Calculated properties

compound	functional	zinc-blende relative energy ΔE_ZB (RPA) [meV atom⁻¹]	absolute RPA energy difference from the zinc-blende structure [meV atom⁻¹]
B1 FRb	the RPA on a second structure type (on r2SCAN's orbitals)	124	124